Calculated properties

formula  system  theory  remark  Cl-Zr ICOHP (avg.), added Cl attached to 1 Zr [eV]  avg. Cl-Zr bond order from ICOBI, added Cl on 1 Zr
hydroxylated monoclinic ZrO2(-111), with 4.5 bridging OH per nm², after adsorbing 4.5 HCl per nm²  1.33 nm² cell  r2SCAN+rVV10  a rebuilt layer, which a real surface needn't reach; from a provisional projection  -3.84  0.65